| formula | system | method | remark | result |
|---|---|---|---|---|
| reaction Ir(hfac)* → Ir(CF3C(O)CC(CF3)O)* + H* on Ir(111) | hfac: hexafluoroacetylacetonate | rev-vdW-DF2 | this method missed its lab check | energy barrier for the surface reaction from the adsorbed initial state 1.24 eV |
| C2* → 2 C* on the Ni(111) surface | - | RPBE//rev-vdW-DF2 | - | energy barrier for the surface reaction from the adsorbed initial state 1.56 eV |
| Al(CH3)ClF* decomposition to AlClF* + CH3* on an Al-terminated γ-TiAl(110) slab | - | rev-vdW-DF2 | this method missed its lab check | energy barrier for the surface reaction from the adsorbed initial state 0.60 eV; transition-state energy referenced to the vapor-phase reactant -1.21 eV |
| SiH2I_ad → SiHI_ad + H_ad on RhSi(011) (MnP-type, Si-terminated, axes b < a < c) | - | rev-vdW-DF2 | this method missed its lab check | energy barrier for the surface reaction from the adsorbed initial state 0.39 eV |
| reaction MoO(PhMe)* → Mo(PhMe)* + O* on Mo(110) | - | optB88-vdW//rev-vdW-DF2 | the same calculation in rev-vdW-DF2 missed its lab check; the saddle has no imaginary mode on a rigid slab | energy barrier for the surface reaction from the adsorbed initial state 0.74 eV |
| CF3C(O)CC(O)O* → CF2C(O)CC(O)O* + F* on Cu(111) | - | rev-vdW-DF2 | this method missed its lab check | energy barrier for the surface reaction from the adsorbed initial state 0.84 eV |
| reaction Al(dmap)Cl2* → Al(dmap)Cl* + Cl* on Al/Ni-terminated NiAl(110) | dmap: 1-dimethylamino-2-propoxide | RPBE//rev-vdW-DF2 | an adsorbate has partly split; the saddle has no imaginary mode on a rigid slab; the top lies below the separated reactants or products | energy barrier for the surface reaction from the adsorbed initial state 0.02 eV |
| SiCl3CH3* dissociation into CH3* and SiCl3* on W(110) | - | RPBE//rev-vdW-DF2 | the path may rise further; only an estimate, as no saddle converged; further bonds break past the saddle; the reactant is unbound in this method, so this means little | energy barrier for the surface reaction from the adsorbed initial state 0.13 eV |
| Ti(NH)Cl2* → Ti(HCl)NCl* on N/Ti-terminated TiN(100) | - | r2SCAN+rVV10//rev-vdW-DF2 | the same calculation in rev-vdW-DF2 missed its lab check | energy barrier for the surface reaction from the adsorbed initial state 3.15 eV |
| NCCN* → CCN* + N* on Ru(0001) | - | rev-vdW-DF2 | this method missed its lab check | energy barrier for the surface reaction from the adsorbed initial state 0.48 eV |
| reaction Rh(EtCp)(CO)2* → Rh(CO)2* + (EtCp)* on Rh(111) | - | optB88-vdW//rev-vdW-DF2 | the same calculation in rev-vdW-DF2 missed its lab check; it probably has a faster way to split; DFT didn't follow the whole path | energy barrier for the surface reaction from the adsorbed initial state 0.37 eV; transition-state energy referenced to the vapor-phase reactant -3.05 eV |
| SiHBr3_ads → SiHBr2_ads + Br_ads on silicon-terminated tetragonal MoSi2(112) | - | rev-vdW-DF2 | this method missed its lab check | energy barrier for the surface reaction from the adsorbed initial state 0.37 eV; transition-state energy referenced to the vapor-phase reactant -0.14 eV |